Computed values

We ran harmonic transition-state theory on optB88-vdW//rev-vdW-DF2 on acac ligand detachment from Ru(acac)3* to give Ru(acac)2* + acac* on Ru(0001) with Si preadsorbed at 12.6 × 10¹⁴ atoms/cm² (1.59 nm² cell, acac: acetylacetonate) (remark: the same calculation in rev-vdW-DF2 missed its lab check on clean surfaces' barriers; the layer has a lower arrangement that the search missed; the search may have missed a lower arrangement of the layer; the path may rise further; only an estimate, as no saddle converged; may be too fast, as any rise to the separated fragments isn't counted) and found that its log10 of the reactive sticking coefficient at 300 °C is -3.1.